{"formula": "monoclinic Fe7Ni3", "sg": "C2/m", "case": "+2% [001] uniaxial strain", "xc": "HSE06", "density of states N(E) averaged over approximately EF ± 0.2 eV [states/eV per atom]": 0.317, "spin polarization near the Fermi level [%]": -36.47, "largest single-site spin moment (m_max) [μB]": 3.191}